TASK predicts that tantalum on the aluminum site near the interface of a-Al2O3 on a-InGa3Zn2O8 (a-InGa3Zn2O8 side, 0.1 Å from interface 1, site with 5 O nearest neighbors) (remark: one site in one model; shallow levels aren't counted) has a thermodynamically stable charge state for all Fermi levels in the gap of amorphous InGa3Zn2O8 of 2 e.